First-principles data

DFT (r2SCAN) run on cubic diamond (C), Sn_C–Be_C pair, in the q = 0 charge state (remark: such values missed their lab check; one k-point can split like atoms by about 0.3 eV) finished: C 1s binding-energy shift from the defect-free crystal in the initial-state approximation (average of 3 atoms 1.7 Å from the defect center) = -1.02 eV, mean C 1s BE shift vs. defect-free bulk in the initial-state approximation (3 atoms 2.6 Å from the defect centre, lower-valued of 2 groups at this distance) = -1.58 eV, initial-state C 1s core-level binding energy shift relative to the pristine crystal, averaged over 3 atoms at 2.6 Å from the defect center (higher value of 2 inequivalent site types at that distance) = 0.76 eV, C 1s binding-energy shift from the defect-free crystal in the initial-state approximation (average of 2 atoms 3.0 Å from the defect center) = -0.10 eV, C 1s binding-energy shift from the defect-free crystal in the initial-state approximation (average of 3 atoms 3.1 Å from the defect center) = 0.61 eV
DFT (r2SCAN) run on 4H-SiC, Si_C–B_C pair, 4H polytype, -1 charge state, C site with 4 Si neighbors at 1.89 Å (remark: such values missed their lab check) finished: initial-state C 1s core-level shift ΔEB with respect to the perfect crystal for the atom at 3.4 Å from the defect centre = -0.42 eV, initial-state C 1s core-level shift ΔEB with respect to the perfect crystal for the atom at 3.5 Å from the defect centre = -0.43 eV, C 1s binding-energy shift from the defect-free crystal in the initial-state approximation (average of 4 atoms 4.1 Å from the defect center) = -0.46 eV, initial-state C 1s core-level shift ΔEB with respect to the perfect crystal for the atom at 4.6 Å from the defect centre = -0.55 eV